DFT results

At the PBEsol level, Sn2Te2Se [Cmc21] shows a d_max from Se to its first coordination shell of 2.998 Å. At the HSE06 level, monoclinic AgZnGaSe₃ [Cm, monoclinic] (+0.5% uniaxial strain parallel to [010]) shows a d_max from Se to its first coordination shell of 2.662 Å and an average transverse strain of -0.147 %.